First-principles data

Crystal  Space group  Case  Functional  Surface formation energy [J/m²]
Y3Cu2Ga  #164  (01-14) facet  r²SCAN+rVV10  1.3
Ti6Ga2C  #123  (100) facet  r2SCAN  1.9
FeSiB  #12  (11-2) facet  r2SCAN  2.0
MgCoSi2  Cmcm  (110) surface, no spin  r2SCAN  1.2